First-principles data

reaction Cu(Me-amd)* + O* → Cu(CH3NC(CH3)NCH2)* + OH* on Cu(111), Me-amd: N,N'-dimethylacetamidinate; rev-vdW-DF2 (remark: this method missed its lab check); activation barrier from the separately adsorbed reactants: 0.80 eV
CCHCHCHC* + O* → CCHCHCC* + OH* step on the (110) surface of Mo; RPBE//rev-vdW-DF2; activation barrier from the separately adsorbed reactants: 1.85 eV
CHCHCHCCHCO* + O* → CCHCHCCHCO* + OH* step on the (111) surface of Ir; optB88-vdW//rev-vdW-DF2 (remark: the same calculation in rev-vdW-DF2 missed its lab check); activation barrier from the separately adsorbed reactants: 1.75 eV
reaction Al(C2H5)3Cl* + Ti(N(CH3)2)2Cl* → Ti(N(CH3)2)2(C2H5)Cl* + Al(C2H5)2Cl* on Al-terminated Al3Ti(110); r²SCAN+rVV10//rev-vdW-DF2 (remark: the same calculation in rev-vdW-DF2 missed its lab check; may include the slab's own magnetism; only an estimate, as no saddle converged); activation barrier from the separately adsorbed reactants: 1.04 eV
the reaction Al(CH3)2Cl* + CuCl* → Al(CH3)2Cl2* + Cu* on Al-terminated θ-CuAl2(001); r²SCAN+rVV10//rev-vdW-DF2 (remark: the same calculation in rev-vdW-DF2 missed its lab check; further bonds break past the saddle); activation barrier from the separately adsorbed reactants: 0.47 eV
reaction WCp2* + O* → W(cyclo[CCHCHCHCH])(Cp)* + OH* on W(110); optB88-vdW//rev-vdW-DF2 (remark: the same calculation in rev-vdW-DF2 missed its lab check); activation barrier from the separately adsorbed reactants: 1.65 eV
reaction Rh(cod)(Cp)* + O* → Rh(cyclo[CCHCHCHCH])(cod)* + OH* on Rh(111) precovered with 5.1 O per nm², 1.57 nm² cell, cod: 1,5-cyclooctadiene; optB88-vdW//rev-vdW-DF2 (remark: the same calculation in rev-vdW-DF2 missed its lab check on clean surfaces' barriers; the barrier may be too high, as the path starts above the reactants' lowest state; a lower path, on which other bonds change too, may exist); activation barrier from the separately adsorbed reactants: 1.17 eV
the reaction Co(C2H5)Cl* + H* → CoCl* + C2H6* on Co(0001); RPBE//rev-vdW-DF2 (remark: the saddle is only one stage's, and another may be higher; DFT didn't follow the whole path); activation barrier from the separately adsorbed reactants: 0.49 eV
Langmuir–Hinshelwood step NH3* + F* → NH2* + HF* on the Al-terminated (110) face of γ-TiAl; rev-vdW-DF2 (remark: this method missed its lab check; a lower minimum lies just before the saddle); activation barrier from the separately adsorbed reactants: 1.54 eV
reaction Ti(N(CH3)2)N* + H* → TiN* + HN(CH3)2* on N/Ti-terminated TiN(100); r²SCAN+rVV10//rev-vdW-DF2 (remark: the same calculation in rev-vdW-DF2 missed its lab check; the saddle is only one stage's, and another may be higher; DFT didn't follow the whole path); activation barrier from the separately adsorbed reactants: 1.27 eV
CH3C(O)NC* + O* → CH2C(O)NC* + OH* step on the (111) surface of Ni; RPBE//rev-vdW-DF2; activation barrier from the separately adsorbed reactants: 1.51 eV
hydrogen abstraction from NH3* by acac*, yielding NH2* and Hacac*, on Pt(111), Hacac: acetylacetone (enol), acac: acetylacetonate; RPBE//rev-vdW-DF2 (remark: the barrier may be too low, as DFT didn't follow the whole path); activation barrier from the separately adsorbed reactants: 1.15 eV
reaction between adsorbed cyclo[C(CH(CH2)(CH3))CHCC(CH3)(O)CHCH] and adsorbed O that yields adsorbed cyclo[C(CH(CH2)2)CHCC(CH3)(O)CHCH] and OH on Ru(10-15); rev-vdW-DF2 (remark: this method missed its lab check); activation barrier from the separately adsorbed reactants: 1.81 eV
reaction Ni(tmeda)Cl* + AlH(CH3)2Cl* → NiH(tmeda)Cl* + Al(CH3)2Cl* on Al/Ni-terminated NiAl(110), tmeda: tetramethylethylenediamine; rev-vdW-DF2 (remark: this method missed its lab check; an earlier saddle may be higher; further bonds break past the saddle; the top lies below the separated reactants or products); activation barrier from the separately adsorbed reactants: -0.14 eV
reaction MoCl5* + Si* → MoCl4* + SiCl* on Si-terminated hexagonal MoSi2(10-11); RPBE//rev-vdW-DF2 (remark: the surface itself rearranges); activation barrier from the separately adsorbed reactants: 1.05 eV
the reaction NbH3Cp2* + H* → NbH3(Cp)* + CpH* on Si-terminated NbSi2(10-12); rev-vdW-DF2 (remark: this method missed its lab check; the saddle is only one stage's, and another may be higher; the barrier may be far too high, as the path may not begin at the reactant's lowest pose; DFT didn't follow the whole path); activation barrier from the separately adsorbed reactants: 1.41 eV
*TiF4 + *SiH3 → *TiF3 + *SiH3F on Si-terminated C54-type TiSi2(111); r²SCAN+rVV10//rev-vdW-DF2 (remark: the same calculation in rev-vdW-DF2 missed its lab check; only an estimate, as no saddle converged); activation barrier from the separately adsorbed reactants: 0.45 eV
the reaction ScBr3* + Al* → ScBr2* + AlBr* on Al/Sc-terminated Al3Sc(111); rev-vdW-DF2 (remark: this method missed its lab check); activation barrier from the separately adsorbed reactants: 0.95 eV
reaction of surface-bound MoNF4 with one hydrogen adatom that leaves MoNF3 and HF adsorbed on the Mo/N-terminated (001) face of beta-phase Mo2N; RPBE//rev-vdW-DF2; activation barrier from the separately adsorbed reactants: 1.48 eV
elementary step HI* + O* → OH* + I* on Mo3Si(110) with Si termination; r²SCAN+rVV10//rev-vdW-DF2 (remark: the same calculation in rev-vdW-DF2 missed its lab check; the top lies below the separated reactants or products); activation barrier from the separately adsorbed reactants: -0.06 eV